{"compound": "MgB2C2", "space_group": "Pnnm", "system": "(0 0 1) facet, 5.5 Å film", "method": "r²SCAN+D3(BJ)", "ionization potential [eV]": 5.3}
{"compound": "Sc6AlGaO", "space_group": "F-43m", "method": "LDA", "mean atomic volume [Å3/atom]": 18}
{"compound": "In5Ir", "space_group": "Pmma", "system": "neutral vacancy on the In sublattice (site 3 of 4), 24-atom cell, In-rich", "method": "r²SCAN+SOC", "remark": "doubtful: it includes the strain energy of another functional's geometry", "ΔEf [eV]": 0.8}
{"compound": "AlNaFr2Cl6", "space_group": "Fm-3m", "system": "(1 1 0) facet, 14.6 Å film", "method": "HSE", "ionization potential [eV]": 7.4}
{"compound": "Ba3MgO", "space_group": "Pm-3m", "system": "Zn substituting for Mg, 1 in 8", "method": "HSE", "N(E) within ~0.4 eV of EF [states/eV per atom]": 0.759}
{"compound": "CoTi3Zr3Se2", "space_group": "P31m", "method": "GGA-PBEsol", "N(E) within ~0.4 eV of EF [states/eV per atom]": 0.832}
{"compound": "ZrF4", "space_group": "Ccce", "system": "sheet, 3 layers", "method": "r²SCAN+D3(BJ)-ATM", "electron affinity [eV]": 4.1}
{"compound": "WNiO4", "space_group": "P21/c", "system": "(0 0 1) facet, 7.5 Å film", "method": "GGA-PBEsol", "remark": "doubtful: the cell's symmetry or starting geometry may have kept it from a lower structure", "ionization potential [eV]": 6.1}
{"compound": "Al5Fe", "space_group": "Pmma", "method": "r²SCAN+rVV10", "mean atomic volume [Å3/atom]": 15}
{"compound": "Cu2Ag3", "space_group": "I4/mmm", "system": "Au substituting for Cu, 1 in 10", "method": "MACE-MPA-0 (machine-learned potential)", "energy of substitution [eV]": -0.3}
{"compound": "CoTiSi", "space_group": "P-62m", "system": "Cd substituting for Si (next to 3 Co and 6 Ti), 1 in 9", "method": "r²SCAN+SOC", "remark": "doubtful: it includes the strain energy of another functional's geometry", "energy of substitution [eV]": 3.7}
{"compound": "ordered PbSnS1.5Te0.5", "space_group": "P-1", "method": "PET-OMAD-S (machine-learned potential)", "arithmetic mean of the Voigt and Reuss shear moduli [GPa]": 25.97, "VRH-averaged elastic modulus E [GPa]": 66.56, "polycrystalline Poisson's ratio ν (Hill average)": 0.281, "longitudinal wave velocity of the polycrystalline aggregate [km/s]": 3.522, "transverse elastic wave velocity in the polycrystal [km/s]": 1.943, "Debye temperature (elastic) [K]": 216.4}